compound, symmetry, method, remark, ΔH_mix relative to SbGa₃Se₄Te₂ (Cm) and SbGa₃Se₄S₂ (Cm) [meV/atom]
SbGa₃Se₄TeS, Cm, optB86b-vdW, doubtful: it includes the strain energy of another functional's geometry, 19.46